Simulation summary

optB88-vdW//r²SCAN+rVV10 run on a-SiO2 (4.1 OH/nm²), reaction O-H* + HfCl4 → O-HfCl3* + HCl at a full inhibitor layer of methanesulfonic acid (bound by MeSO3H + OH* → CH3SO3* + H2O; 3.4 per nm²), less one molecule per cell,, surface cell area 1.45 nm² (remark: not checked against measurements; one patch of a glass that a learned potential made; the slab has a lower form) finished: transition-state energy relative to the separated reactants = -0.40 eV, surface reaction barrier starting from the adsorbed state = 0.76 eV, inhibitor-induced shift in transition-state energy (inhibited minus uninhibited surface, each at its best site) = 0.29 eV, reaction energy from the separated reactants to the adsorbed products = -0.59 eV, reaction energy from the separated reactants to the separated products = -0.52 eV